Simulation summary

- BiCuO2 (P6_3/mmc): DFT (LDA) (remark: doubtful: the gap is so narrow that the bands may be inverted) orientationally averaged effective hole mass (harmonic average) 1.470 m0
- C2H3As (Cmc2_1): r2SCAN+D3(BJ) orientationally averaged effective hole mass (harmonic average) 1.728 m0
- NiTiGe half-Heusler, uniaxial strain ε = +1.6% along [111]: DFT (r2SCAN) orientationally averaged effective hole mass (harmonic average) 0.795 m0, energy relative to the unstrained structure 2.945 meV atom⁻¹, tension-positive uniaxial stress 3.968 GPa
- CO2 (carbon dioxide) (Pbcn), P = 1.5 GPa: r2SCAN+D3(BJ) (remark: doubtful) orientationally averaged effective hole mass (harmonic average) 2.523 m0
- C10H8N6 (P2_1/c): r2SCAN+D3(BJ) (remark: doubtful) orientationally averaged effective hole mass (harmonic average) 3.198 m0
- Rb2CdPbTe4 (P4/nbm): DFT (r2SCAN) (remark: doubtful: the gap is so narrow that the bands may be inverted) orientationally averaged effective hole mass (harmonic average) 0.849 m0
- Hg4PbMg2S7 (R3m): DFT (LDA) orientationally averaged effective hole mass (harmonic average) 0.210 m0
- FePb2TaO6 (I4/m): DFT (PBEsol) (remark: not the ground state; doubtful: the gap is so narrow that the bands may be inverted) orientationally averaged effective hole mass (harmonic average) 0.786 m0
- Bi2ThLi2 (P-3m1), P = 3 GPa: r2SCAN+rVV10 orientationally averaged effective hole mass (harmonic average) 0.275 m0
- HgCd3S3Se (Amm2): DFT (r2SCAN) orientationally averaged effective hole mass (harmonic average) 0.272 m0, Hill-averaged shear modulus G_H 15.96 GPa, VRH-averaged elastic modulus E 43.83 GPa, Poisson's ratio (Hill) 0.373, longitudinal wave velocity of the polycrystalline aggregate 3.758 km/s
- AgCdSbS4 (I-4): DFT (r2SCAN) orientationally averaged effective hole mass (harmonic average) 1.025 m0, Hill-averaged shear modulus G_H 9.93 GPa, VRH-averaged elastic modulus E 26.38 GPa, stiffness matrix element C11 33.77 GPa, stiffness matrix element C12 16.23 GPa
- Zr3TeSeS4, isolated sheet: rSCAN orientationally averaged effective hole mass (harmonic average) 0.270 m0
- GaTlF6 (R-3): vdW-DF-cx (remark: doubtful) orientationally averaged effective hole mass (harmonic average) 3.323 m0
- Li2CdGeS3Se (Cm): SCAN+rVV10 (remark: doubtful) orientationally averaged effective hole mass (harmonic average) 1.469 m0
- Ba3Sc4O9 (R3), on the lattice of Sr3Sc4O9: HLE16 orientationally averaged effective hole mass (harmonic average) 1.505 m0
- CdZnGe2P2As2 (C2), shear strain of +4.5% between the [010] and [100] directions: DFT (PBEsol) (remark: doubtful: the gap is so narrow that the bands may be inverted) orientationally averaged effective hole mass (harmonic average) 0.089 m0
- TiMnSc2O6 (R3): DFT (LDA) (remark: doubtful) orientationally averaged effective hole mass (harmonic average) 3.673 m0
- In4SiO8 (C2/m): DFT (r2SCAN) (remark: doubtful) orientationally averaged effective hole mass (harmonic average) 6.912 m0
- SnPbSr4S6 (C2/m): EV93 (remark: doubtful) orientationally averaged effective hole mass (harmonic average) 0.487 m0
- TiSn2O4 (P4_2/mbc): DFT (PBEsol) orientationally averaged effective hole mass (harmonic average) 0.755 m0
- CS2 (P42/mnm), at 1.5 GPa: rVV10 (remark: doubtful) orientationally averaged effective hole mass (harmonic average) 0.790 m0
- GeH3Cl (monochlorogermane) (Cmc2_1), P = 4 GPa: DFT (LDA) orientationally averaged effective hole mass (harmonic average) 0.787 m0
- Ca2TeCl2 (P-3m1): r2SCAN+D3(BJ) (remark: doubtful) orientationally averaged effective hole mass (harmonic average) 0.645 m0
- SnZrMg2O6 (R3): WC (remark: doubtful) orientationally averaged effective hole mass (harmonic average) 2.864 m0
- BiSe2 (P-1), at 2 GPa: r2SCAN+D3(BJ) orientationally averaged effective hole mass (harmonic average) 0.284 m0
- SiTe2 (silicon ditelluride) (P2_1/c): DFT (r2SCAN) orientationally averaged effective hole mass (harmonic average) 0.441 m0
- Zn2CdMg2Te5 (I-4m2): DFT (PBEsol) orientationally averaged effective hole mass (harmonic average) 0.278 m0
- SnS2, sheet, +1.2% biaxial strain in its plane: DFT (r2SCAN) orientationally averaged effective hole mass (harmonic average) 0.494 m0, energy relative to the unstrained structure 3.214 meV atom⁻¹, mean in-plane 2D stress (positive = tensile) 1.125 N/m
- ordered Hg0.6Zn0.4S (R3m): DFT (r2SCAN) orientationally averaged effective hole mass (harmonic average) 0.185 m0
- C16H12O2 (P2_1): r2SCAN+D3(BJ)-ATM (remark: doubtful) orientationally averaged effective hole mass (harmonic average) 3.648 m0
- Mg2Mn4Se4TeS (Cm): M06-SX orientationally averaged effective hole mass (harmonic average) 0.396 m0, largest atomic spin magnetic moment 4.559 Bohr magnetons
- WMo3Mg4N8 (Imm2), (001) biaxial strain, ε = -3%: DFT (r2SCAN) orientationally averaged effective hole mass (harmonic average) 0.361 m0, energy relative to the unstrained structure 36.09 meV atom⁻¹, half-trace of the in-plane stress tensor (compression negative) -20.63 GPa